wurtzite aluminum nitride (P6$_3$mc, No. 186), C–Mg complex (C$_\text{N}$–Mg$_\text{Al}$), charge 0, spin 1, about Cs symmetry, nucleus: N with 3 Al at 1.84 to 1.87 Å and 1 Mg at 1.99 Å, 3.33 Å from the atom with the most spin, mean of 2 alike by r2SCAN on HSE06 geometries (remark: the ground state is unsure; in a test radical the isotropic part was over 25% off the all-electron value) → ¹⁴N Fermi contact hyperfine constant 2.16 MHz, ¹⁴N anisotropic hyperfine constant b (A∥ = a + 2b) 1.34 MHz